Simulation summary

Task: estimate the r²SCAN+rVV10//rev-vdW-DF2 result for the elementary step SiF₄* + * → SiF₃* + F* on Pt(111) (remark: not checked against measurements).
Answer: reaction energy (each species adsorbed separately) 0.87 eV

Q: What does rev-vdW-DF2 give for the reaction Zr(CH3CH(CH2)CH3)Br3* → ZrBr3* + CH3CH(CH2)CH3* on Al-terminated D023-ZrAl3(110) (remark: this method puts whole depositions too far uphill)?
A: The reaction energy (each species adsorbed separately) is 0.31 eV.

Task: estimate the r²SCAN+rVV10//rev-vdW-DF2 result for the reaction cyclo[C(CCHO)CCHCHCH]* → cyclo[C(CCH)CCHCHCH]* + O* on Rh(211) precovered with 15.0 O per nm² (periodic surface cell of 1.07 square nanometres) (remark: not checked against measurements; the surface itself rearranges; the layer rearranges into a higher form than its reference, and a lower one may exist; the search may have missed a lower arrangement of the layer; the slab's lower magnetic state isn't used).
Answer: reaction energy (each species adsorbed separately) 1.84 eV

Task: estimate the rev-vdW-DF2 result for the dissociation step SiH₃CH₃(ad) → CH₃(ad) + SiH₃(ad) on Ni/Si-terminated NiSi(111) precovered with 2.6 × 10¹⁴ Si atoms/cm² (periodic surface cell of 1.16 square nanometres) (remark: not checked against measurements).
Answer: reaction energy (each species adsorbed separately) -0.78 eV

Q: What does RPBE//rev-vdW-DF2 give for the reaction cyclo[CH2CH2CH2CHCH]* → cyclo[CH2CH2CHCHCH]* + H* on Mo/N-terminated β-Mo2N(001) (remark: not checked against measurements)?
A: The reaction energy (each species adsorbed separately) is -0.09 eV.

Q: What does r²SCAN+rVV10//rev-vdW-DF2 give for the dissociation of Si₃H₈* into SiH₃SiH₂SiH₂* and H* on the Si-terminated (112) surface of tetragonal WSi₂ precovered with 9.6 Si/nm² (periodic surface cell of 1.24 square nanometres) (remark: not checked against measurements; the surface itself rearranges)?
A: The reaction energy (each species adsorbed separately) is -1.32 eV.

Q: What does RPBE//rev-vdW-DF2 give for AlH(CH₃)₂* ⟶ AlH(CH₃)* + CH₃* on Al/Ni-terminated NiAl(110) with a Cp areal density of 3.7 per nm² (periodic surface cell of 1.64 square nanometres) (remark: this method puts whole depositions too far uphill; the layer rearranges into a higher form than its reference, and a lower one may exist)?
A: The reaction energy (each species adsorbed separately) is 0.55 eV.

Task: estimate the r²SCAN+rVV10 result for the reaction SnCl2(g) → SnCl2* (addition to dangling bonds; the Sn atom bridges the two sites) at the two atoms of one dimer (bare Ge and bare Ge) on otherwise Cl-passivated Si(001)-(2 × 1) surface (computational cell spanning 2.36 nm^2) (remark: not checked against measurements).
Answer: reaction energy (from the separated reactants to the product) -1.12 eV